DFT results

S4 Se3 Zn7 in #160, R3m ordered phase, 43% dissimilar pairs | DFT (PBEsol) | energy relative to the R3m order with 14% unlike pairs 0.238 meV/atom